heavily selenium-doped β-Ga$_{2}$O$_{3}$ (C2/m) with dopants occupying 5.56% of the oxygen sites (3.2×10²¹ atoms/cm³), dopants neutral and periodically arranged, site beside 3 Ga, 1 of which tetrahedral, cell fixed at undoped r2SCAN, no SOC
functional: r2SCAN meta-GGA
remark: not checked against measurements; the valence band edge is ill-defined
calculated Ē(Se p, gap) − E$_{V}$: 0.71 eV
calculated lower bound of the Se p defect band in the gap, referenced to the VB edge: -0.02 eV
calculated upper bound of the Se p-derived gap state, referenced to the valence band edge: 1.18 eV
occupation of the Se p level between the VBM and CBM: 100 %
fraction of the Se p level in the band gap residing on Se: 36 %